r2SCAN+rVV10 predicts that Sb2SiS6 [P2/c] has a volume of 25.7 Å³ per atom.
r2SCAN predicts that orthorhombic HfPd$_2$O$_6$ [No. 31] has a volume of 11.6 Å³ per atom.
r2SCAN gives tetragonal Ti$_5$Si$_4$ [No. 92] a volume of 15.1 Å³ per atom.
r2SCAN gives monoclinic Al$_2$Co [No. 14] a volume of 12.6 Å³ per atom.